{"formula": "interstitial H near the interface of SiO₂ on Si(001) subjected to 1.5% biaxial tensile strain", "case": "1.2 Å deep in the amorphous SiO₂ measured from interface #1, number of bonds: 1 to Si for charge +1 e, 1 to H for charge -1 e", "xc": "TASK", "remark": "one site in one model; includes a wider rearrangement of the stack; its rebonding leaves an atom further out short of a bond; the defect moves or rebonds away from this site; not converged with the cell's size; its depth differs with its charge; the same calculation in HSE06 missed its lab check", "defect level (+1/-1) above EV of silicon [eV]": 0.45}
{"formula": "interstitial hydrogen near the interfaces of a HfO₂/SiO₂ bilayer dielectric on Si(001)", "case": "4.8 Å on the HfO₂ side of interface 2, the first interface of SiO₂ with HfO₂, bonds to 1 O (q = +1), to 3 Hf (q = -1)", "xc": "HSE06", "remark": "one site in one model; one charge is only metastable; the H stays a proton, with its electrons on the stack's own atoms; this method missed its lab check", "defect level (+1/0) above EV of silicon [eV]": 1.49, "thermodynamic transition level (+1/0), energy below the conduction band minimum of Si [eV]": -0.37, "(+1/0) charge transition level above the VBM of amorphous SiO₂ [eV]": 5.04, "depth of the (+1/0) defect level below the conduction band edge of amorphous SiO₂ [eV]": 2.43, "(+1/0) charge transition level above the VBM of amorphous HfO₂ [eV]": 4.72, "depth of the (+1/0) defect level below the conduction band edge of amorphous HfO₂ [eV]": 0.83}
{"formula": "V_O near an interface of Hf₀.₅Zr₀.₅O₂/SiO₂/Si(001)", "case": "1.1 Å into the amorphous Hf0.5Zr0.5O2 from interface 2, the first interface of SiO2 with Hf0.5Zr0.5O2, at a site bonded to 1 Hf + 2 Zr", "xc": "HISS", "remark": "one site in one model; not converged with the cell's size; a lower structure may be missing; the same calculation in HSE06 missed its lab check", "defect level (+2/0) above EV of silicon [eV]": 1.09}
{"formula": "nitrogen vacancy near the interface of silicon (111) with Si₃N₄", "case": "3-coordinated site (all Si) in amorphous Si₃N₄, 3.6 Å away from interface 2", "xc": "r2SCAN", "remark": "one site in one model; one charge is only metastable; includes a wider rearrangement of the stack; its rebonding leaves an atom further out short of a bond; not converged with the cell's size; the same calculation in HSE06 missed its lab check", "defect level (+1/-1) above EV of silicon [eV]": 0.87}
{"formula": "silicon vacancy close to the Si(001)/Si₄O₅N₂ interface", "case": "3.4 Å on the Si side of interface 1, site bonded to 4 Si atoms", "xc": "r2SCAN", "remark": "one site in one model; one charge is only metastable; a nearby site is lower; a lower state of another sort isn't counted; a broken-symmetry spin state; the same calculation in HSE06 missed its lab check", "defect level (+1/0) above EV of silicon [eV]": -0.10}
{"formula": "an O vacancy near the interface of ZrO2/SiO2 on Si(001)", "case": "0.8 Å into the amorphous SiO2 from interface 3, the second interface of SiO2 with ZrO2, at a site bonded to 1 Si + 2 Zr", "xc": "HSE06", "remark": "one site in one model; one charge is only metastable; a nearby site is lower; a lower state of another sort isn't counted; this method missed its lab check", "defect level (0/-1) above EV of silicon [eV]": 1.36, "thermodynamic transition level (0/-1), energy below the conduction band minimum of Si [eV]": -0.23, "(0/-1) charge transition level above the VBM of amorphous ZrO₂ [eV]": 4.66, "depth of the (0/-1) defect level below the conduction band edge of amorphous ZrO₂ [eV]": 0.41, "(0/-1) charge transition level above the VBM of amorphous SiO₂ [eV]": 5.20, "depth of the (0/-1) defect level below the conduction band edge of amorphous SiO₂ [eV]": 2.27}
{"formula": "As replacing the dangling-bond Si (backed by two Si and one O) near Al₂O₃ on Si(001)", "case": "0.6 Å deep in Si, interface 2, bottom Si(001)/Al₂O₃ interface", "xc": "HSE06", "remark": "one site in one model; one charge is only metastable; this method missed its lab check", "defect level (0/-1) above EV of silicon [eV]": -0.05}